DFT results

Cu2MnTi2O8 (space group C2)
functional: r²SCAN+U
E_form: -2.12 eV atom⁻¹